Simulation summary

Cu2O12Ti5 (P21/c), element: Cu by r2SCAN+U+rVV10 => Cu EFG V_zz -19.77 10²¹ V/m², copper quadrupole asymmetry parameter 0.10, ⁶³Cu nuclear quadrupole coupling constant (NQCC) 105.17 MHz, nuclear quadrupole resonance (NQR) frequency of copper-63 52.67 MHz